DFT results

| Formula | System | Method | Remark | Result |
|---|---|---|---|---|
| Ga vacancy near the interface of amorphous SiO2 on amorphous InGaZnO4 (model 2) | z = 2.4 Å into amorphous InGaZnO4, with z = 0 at interface 1 | HSE06 | one site in one model; a metastable level; the defect moves or rebonds away from this site; includes a wider rearrangement of the stack; this method missed its lab check | E(-2/-3) − E_V, with E_V of amorphous InGaZnO4 1.39 eV |
| Al(C2H5)2F adsorbed on CoAl(110) exposing both Al and Co atoms | - | detailed balance with unit sticking on optB88-vdW//rev-vdW-DF2 | the same calculation in rev-vdW-DF2 missed its lab check on binding energies; some starts fell apart, so it may be short-lived | log10 of the desorption rate constant in s⁻¹ at 200 °C 0.5; log10 of the desorption rate constant in s⁻¹ at 300 °C 3.7; log10 of the desorption rate constant in s⁻¹ at 400 °C 5.9 |